First-principles data

[optB86b-vdW] TeSe2 (P-3m1): density ρ = 5.87 g/cm³, energy relative to the most stable decomposition products = -12 meV/atom, density of states at the Fermi level = 0.01 per eV per atom
[DFT (r2SCAN)] Zn4MoSc (F-43m): density ρ = 7.33 g/cm³, energy relative to the most stable decomposition products = 92 meV/atom, cohesion energy = 2.76 eV per atom, density of states at the Fermi level = 0.60 per eV per atom
[DFT (r2SCAN)] SrZnSb2 (P4/nmm): density ρ = 5.88 g/cm³, energy relative to the most stable decomposition products = -2 meV/atom, cohesion energy = 2.77 eV per atom, density of states at the Fermi level = 0.13 per eV per atom
[DFT (r2SCAN)] BeNbB (I4_1md): density ρ = 6.21 g/cm³, energy relative to the most stable decomposition products = -75 meV/atom, cohesion energy = 6.19 eV per atom, density of states at the Fermi level = 0.06 per eV per atom
[DFT (r2SCAN)] AlLuF6 (P2_1/m): density ρ = 5.99 g/cm³, energy relative to the most stable decomposition products = 62 meV/atom, cohesion energy = 5.72 eV per atom
[DFT (r2SCAN)] Mg4Pt5ZnGe5 (Pnma): density ρ = 9.92 g/cm³, energy relative to the most stable decomposition products = 26 meV/atom, cohesion energy = 4.32 eV per atom, density of states at the Fermi level = 0.30 per eV per atom
[r²SCAN+rVV10] K4SnO4 (P-1): density ρ = 3.19 g/cm³, energy relative to the most stable decomposition products = -81 meV/atom, cohesion energy = 3.78 eV per atom; vs experimental value: density 3.12 g/cm³
[r²SCAN+rVV10] Be4NaP3 (Cmcm): density ρ = 2.30 g/cm³, energy relative to the most stable decomposition products = -23 meV/atom, cohesion energy = 3.86 eV per atom
[r²SCAN+rVV10] Rh5RuSc2C (I4mm): density ρ = 9.61 g/cm³, energy relative to the most stable decomposition products = 25 meV/atom, cohesion energy = 6.36 eV per atom, density of states at the Fermi level = 0.53 per eV per atom
[DFT (r2SCAN)] ThLiSb (P4/nmm): density ρ = 7.90 g/cm³, energy relative to the most stable decomposition products = 21 meV/atom, cohesion energy = 4.15 eV per atom, density of states at the Fermi level = 0.65 per eV per atom
[DFT (r2SCAN)] ZnCoTcZr (F-43m): density ρ = 8.76 g/cm³, energy relative to the most stable decomposition products = 334 meV/atom, cohesion energy = 4.51 eV per atom, density of states at the Fermi level = 0.89 per eV per atom
[DFT (r2SCAN)] ZrSc2B4S (P-6m2): density ρ = 4.49 g/cm³, energy relative to the most stable decomposition products = 65 meV/atom, cohesion energy = 6.39 eV per atom, density of states at the Fermi level = 0.27 per eV per atom
[DFT (r2SCAN)] Ga3AsS3 (Pmn21): density ρ = 4.02 g/cm³, cohesion energy = 3.54 eV per atom
[r²SCAN+rVV10] AgBaSeF (P4/nmm): density ρ = 6.47 g/cm³, energy relative to the most stable decomposition products = -64 meV/atom, cohesion energy = 4.53 eV per atom
[DFT (r2SCAN)] Tl2LuLi (I4/mmm): density ρ = 10.47 g/cm³, energy relative to the most stable decomposition products = 12 meV/atom, cohesion energy = 2.84 eV per atom, density of states at the Fermi level = 0.37 per eV per atom
[r²SCAN+rVV10] NaSi2P3 (Cc): density ρ = 2.36 g/cm³, cohesion energy = 3.80 eV per atom
[DFT (r2SCAN)] PtYSb (P6_3mc): density ρ = 10.00 g/cm³, energy relative to the most stable decomposition products = 113 meV/atom, cohesion energy = 5.36 eV per atom, density of states at the Fermi level = 0.09 per eV per atom
[DFT (r2SCAN)] BeMoNbB2 (Cmcm): density ρ = 7.15 g/cm³, cohesion energy = 6.19 eV per atom, density of states at the Fermi level = 0.28 per eV per atom
[r²SCAN+rVV10] CsNiP (Cmcm): density ρ = 4.16 g/cm³, energy relative to the most stable decomposition products = 68 meV/atom, cohesion energy = 3.54 eV per atom, density of states at the Fermi level = 0.35 per eV per atom
[DFT (r2SCAN)] calcite-type FeBO3 (R-3c): density ρ = 4.26 g/cm³, energy relative to the most stable decomposition products = 1 meV/atom, cohesion energy = 5.99 eV per atom; vs experimental value: density 4.28 g/cm³ (trigonal, 298 K, X-ray density)
[r²SCAN+rVV10] TiZrPb2O6 (R3): density ρ = 8.11 g/cm³, energy relative to the most stable decomposition products = 24 meV/atom, cohesion energy = 6.09 eV per atom
[DFT (r2SCAN)] WTeO6 (R-3): density ρ = 6.95 g/cm³, energy relative to the most stable decomposition products = 22 meV/atom, cohesion energy = 5.01 eV per atom
[r²SCAN+rVV10] AgCs2Cl4 (I4/mmm): density ρ = 3.89 g/cm³, energy relative to the most stable decomposition products = 23 meV/atom, cohesion energy = 3.08 eV per atom, density of states at the Fermi level = 0.43 per eV per atom
[DFT (r2SCAN)] Ti6Cd6TeO20 (P1): density ρ = 5.88 g/cm³, energy relative to the most stable decomposition products = 53 meV/atom, cohesion energy = 5.20 eV per atom